Simulation summary

trigonal Ru3Ir [P-3m1, No. 164], +2% equibiaxial strain in (11-20), other strain components zero by SCAN → density of states within about 0.2 eV of the Fermi energy 0.829 states/eV per atom
VS2 [P-3m1] by vdW-DF-C09 → density of states within about 0.2 eV of the Fermi energy 0.699 states/eV per atom, average Fermi velocity 3.345 10⁵ m/s
monoclinic Hf2Ta3C5 [C2/m, No. 12] by LDA → density of states within about 0.2 eV of the Fermi energy 0.268 states/eV per atom
Ni2Cu3Al3 [P4mm] by PBE → density of states within about 0.2 eV of the Fermi energy 0.401 states/eV per atom
monoclinic WCrP4 [Cm, No. 8] by PBE → density of states within about 0.2 eV of the Fermi energy 0.201 states/eV per atom
hcp Lu by PBE → density of states within about 0.2 eV of the Fermi energy 1.718 states/eV per atom, average Fermi velocity 2.922 10⁵ m/s
trigonal Pb2SiGe3 [P3m1, No. 156], +3% (0001) biaxial strain by revPBE → density of states within about 0.2 eV of the Fermi energy 0.178 states/eV per atom
rhombohedral MoRh [R-3m, No. 166], +2% (0001) biaxial strain by PBEsol (remark: doubtful) → density of states within about 0.2 eV of the Fermi energy 0.916 states/eV per atom, average Fermi velocity 5.882 10⁵ m/s, strain energy 20.25 meV atom⁻¹, mean in-plane stress (negative in compression) 11.06 GPa
epsilon-Ti2N [P42/mnm, No. 136] by rSCAN → density of states within about 0.2 eV of the Fermi energy 0.464 states/eV per atom
MgZn [P-6m2], +0.75% biaxial strain in the (0001) plane by r2SCAN → density of states within about 0.2 eV of the Fermi energy 0.284 states/eV per atom, average Fermi velocity 11.36 10⁵ m/s, strain energy 0.661 meV atom⁻¹, mean in-plane stress (negative in compression) 0.739 GPa
L12 PtNi3 [Pm-3m], at 4 GPa by TPSS → density of states within about 0.2 eV of the Fermi energy 1.467 states/eV per atom, average Fermi velocity 2.680 10⁵ m/s, near-EF spin polarization -64.86 %, largest local spin magnetic moment μ_spin 0.718 μB
orthorhombic AuInClBr [Amm2, No. 38] by optB88-vdW (remark: doubtful) → density of states within about 0.2 eV of the Fermi energy 0.125 states/eV per atom
monoclinic Ta3Nb2C5 [Cm, No. 8], uniaxially strained by +1% along [001] by optB88-vdW → density of states within about 0.2 eV of the Fermi energy 0.799 states/eV per atom
D022 VAl3 [I4/mmm], +1.2% biaxial strain in the (001) plane by WC → density of states within about 0.2 eV of the Fermi energy 0.256 states/eV per atom, average Fermi velocity 1.947 10⁵ m/s
hexagonal ZnGeN2 [P-6m2, No. 187], in the ZnSiN2 lattice by r2SCAN+D3(BJ)-ATM → density of states within about 0.2 eV of the Fermi energy 0.259 states/eV per atom, average Fermi velocity 4.473 10⁵ m/s
rhombohedral Cd2SSe [R-3m, No. 166], at p = 2 GPa by PBE (remark: doubtful) → density of states within about 0.2 eV of the Fermi energy 0.102 states/eV per atom